With GGA-PBEsol, we obtain for Ba4Zn3AgGe4 in I-42m an atomic volume of 25.7 Å³ per atom.